Calculated properties

We ran HSEsol on NbTe4 (space group P4/mcc, No. 124) (uniaxial strain ε = +1.5% along [001]) and found that its calculated band gap is 0.00 eV. Experiment gives unstrained NbTe4 (P4/mcc) a band gap of 0 eV (metallic, no gap).
We ran sX-LDA on Sn3Ge5Se8 (space group Cm, No. 8) (Cm configuration, 25% heteroatomic pairs) and found that its calculated band gap is 0.93 eV.